DFT results

Crystal & Space group & Functional & Remark & Formation energy per atom [eV per atom] \\
\hline
rhombohedral Mg$_{2}$Zn$_{3}$Se$_{4}$Te & R3m, #160 & DFT (LDA) & doubtful: it includes the strain energy of another functional's geometry & -0.76 \\
triclinic Sn$_{2}$PdTeS$_{4}$Se & P1, #1 & rVV10 & - & -0.36 \\